## CdGeP2 chalcopyrite, cobalt-on-cadmium substitution, 1 in 10
r2SCAN+rVV10 results
net spin moment of the cell: 3 μB
largest spin moment on one atom: 2.146 μB

## trigonal Al3NP2 [P3m1], neutral aluminum-site vacancy (site 6 of 6), 48-atom cell, from the pure elements
PBEsol results
defect formation energy: 5.27 eV

## YTaAl [P4/nmm], (100) surface, 4.1 Å film
vdW-DF results
remark: doubtful: it includes the strain energy of another functional's geometry
surface energy: 1.53 J/m2

## monoclinic Bi2CaMn2 [P21/m]
r2SCAN results
remark: not the ground state
longitudinal speed of sound in a polycrystal: 3.216 km/s
transverse speed of sound in a polycrystal: 1.790 km/s
elastic Debye temperature: 200.0 K

## cubic Ba2O6SnZr [Fm-3m]
HSE06+BSE results
refractive index at 589 nm with excitons: 2.154

## orthorhombic In3Ni5RhSn3 [Pmm2], gallium-on-tin substitution (next to 3 In, 4 Ni and 2 Rh), 1 in 6
PBEsol results
substitution energy: -0.07 eV

## monoclinic Cs3NaPb4 [P21/m], arsenic-on-lead substitution (5-fold site), 1 in 16
r2SCAN results
remark: doubtful
substitution energy: 0.17 eV

## (110)-oriented tetragonal Co4Fe surface [I4/m], 13.2 Å film
PBEsol results
density of states within about 0.2 eV of the Fermi level: 1.152 states/eV per atom
spin polarisation near the Fermi level: -73.28 %
largest spin moment on one atom: 2.663 μB

## (100)-oriented tetragonal AlCaCu surface [I4/mmm], 4.3 Å film
PBEsol results
work function: 3.11 eV

## tetragonal CNO2Y4 [I4/mmm], neutral nitrogen-site vacancy, 32-atom cell
r2SCAN results
mean outward shift of the defect site's first shell of neighbours: 0.074 Å
largest shift of a host atom: 0.074 Å

## orthorhombic Pt2Se2Y7 [Imm2]
MACE-MPA-0 (machine-learned potential) results
lowest optical phonon at the zone centre (negative if imaginary): 53.79 cm⁻¹

## (10-10)-oriented trigonal Y2Zn3Zr surface [P-3m1], 4.2 Å film
r2SCAN+SOC results
work function: 3.09 eV

## TiCo2Pt [P42/mmc]
PBEsol results
lattice constant a: 3.669 Å
lattice constant c: 7.378 Å

## K2Li2PbO4 [C2/m], neutral K vacancy, 27-atom cell, from the pure elements
r2SCAN+rVV10 results
defect formation energy: 4.02 eV

## Ti4NiZn [P4/mmm], (110) surface, 8.4 Å film
PBEsol results
surface energy: 2.12 J/m2

## PdZn5 [P-62m], (10-10) surface, 4.1 Å film
r2SCAN results
mean distance to the nearest neighbour: 2.563 Å
distance between the film's outermost nuclei: 2.569 Å
shortest distance between two atoms: 2.558 Å